First-principles data

clean Mo(110), reaction HfCl4 → HfCl3* + Cl* at a full inhibitor layer of aniline (bound by aniline → C6H6N* + ½ H2; 2.6 per nm²), 1.54 nm² cell; r²SCAN+rVV10 (remark: an unconfirmed saddle; the inhibitors move aside, over an unknown barrier); net Bader charge of the reacting Mo atom at the TS: 0.39 e; net Bader charge of the reacting Hf atom at the TS: 2.31 e; net Bader charge of the reacting Cl atom at the TS: -0.68 e
amorphous SiO2 with 4.1 OH per nm², reaction O-H* + MoO2Cl2 → O-MoO2Cl* + HCl at a full inhibitor layer of (3-aminopropyl)triethoxysilane (bound by APTES + H* → SiC7H18NO2* + C2H6O; 1.4 per nm²), 1.45 nm² cell; r²SCAN+rVV10 (remark: an unconfirmed saddle; one patch of a glass that a learned potential made; the slab has a lower form); net Bader charge of the reacting Mo atom at the TS: 2.62 e; net Bader charge of the reacting Cl atom at the TS: -0.65 e